{"formula": "V2Mn2C3", "sg": "R-3m, rhombohedral", "xc": "DFT (PBEsol)", "modulus of rigidity (G) [GPa]": 108, "E-modulus [GPa]": 286}
{"formula": "Ca3Si4(11-20)", "sg": "P63/m, hexagonal", "xc": "DFT (r2SCAN)", "surface formation energy [J m-2]": 0.93}
{"formula": "Co2Pt8Be7Ga3", "sg": "Pmmm", "xc": "PBEsol, quasi-harmonic to first order", "average linear thermal expansion coefficient at room temperature (PBEsol) [10⁻⁶/K]": 10.1, "Grüneisen γ (PBEsol, 300 K)": 2.08, "PBEsol temperature derivative of pressure at constant volume at room temperature [MPa/K]": 6.45, "PBEsol linear CTE along a at room temperature [10⁻⁶/K]": 6.3, "b-axis coefficient of thermal expansion αb at room temperature calculated with PBEsol [10⁻⁶/K]": 5.4, "PBEsol linear thermal expansion coefficient along the c axis at room temperature [10⁻⁶/K]": 18.6}
{"formula": "NaCdBi", "sg": "Pnma, orthorhombic", "xc": "HSE06 with spin-orbit coupling", "bandgap calculated using HSE06 with SOC [eV]": 0.00, "E_inv (HSE06, negative for inverted bands) [eV]": -1.05}